Compound & Case & Functional & Remark & Average cation–anion–cation bond angle between linked octahedra [°] & Maximum deviation of the cell angles from 90° [°] \\
\hline
perovskite CaTiO3 with 1 Sr for Ca and 1 Hf for Ti in 8 formula units & one quasi-random cell, stress-free, space group P1, pseudocubic axes a ≤ b ≤ c & r2SCAN+rVV10 & not checked against measurements; the perovskite cell's tilts and polarity may come from its cation order & 154.6 & 0.9 \\